## V5W4Ru, (101) slab, roughly 9 Å in thickness, a {510} face of the cubic parent, outermost vanadium substituted with tantalum
MS-PBEl results
work function: 3.73 eV

## SrIr2SnSb (P4/nmm, No. 129), (100) facet, thickness t = 4.4 Å
r2SCAN+SOC results
work function: 3.70 eV

## MnFe3Co3 (R3m, No. 160), (11-20) facet, thickness t = 4.9 Å
PBEsol results
remark: doubtful
work function: 4.29 eV

## LaZnSi (I41md, No. 109), (110) facet, thickness t = 7.5 Å
r2SCAN results
work function: 3.37 eV